Calculated properties

Formula & Space group & Case & Method & Result & measured \\
\hline
TiN (titanium(III) nitride) & P$\bar{6}$m2, no. 187 & (11$\bar{2}$0) surface plane, 10.1 Å film & PBEsol & DOS within ~0.2 eV of E$_F$ 0.657 states/eV per atom & - \\
TaN & P-62m & (10-10) surface, 11.9 Å film & LDA & DOS within ~0.2 eV of E$_F$ 0.333 states/eV per atom & - \\
Lu$_3$GaO$_6$ & R$\bar{3}$, no. 148 & neutral vacant O site (site 1 of 2), 40-atom cell & HSE06 & calculated max. energy gap near E$_F$ 3.882 eV; calculated occupied-unoccupied gap 3.882 eV & - \\
W$_3$Mo$_2$(100) slab & C2/m, no. 12 & 6.5 Å film & r2SCAN & DOS within ~0.2 eV of E$_F$ 0.913 states/eV per atom & - \\
rutile titanium(IV) oxide(100) slab & - & 11.5 Å film & PBE & conduction band minimum below the vacuum level 5.66 eV & TiO2 (rutile, P42/mnm): electron affinity = 4 eV \\
Sn$_4$S$_6$TeSe & R3m, no. 160 & - & PBE & Θ$_D$ (elastic) 241.1 K & - \\
Ti$_2$CoCu(010) slab & P2$_1$/m, no. 11 & 6.0 Å film & PBEsol & workfunction 2.96 eV & - \\
AuCuAl$_4$(110) slab & Cmme, no. 67 & 11.0 Å film & PBEsol & workfunction 4.48 eV & - \\